With r2SCAN's bands fitted to HSE06's (with spin-orbit coupling), we obtain for CuSbTe$_2$ (copper antimony ditelluride) in P3m1 (temperature: 300, bands: hse06, carriers: holes, doping: 19) a band gap of the bands used, in HSE06 with spin-orbit coupling of 0.37 eV.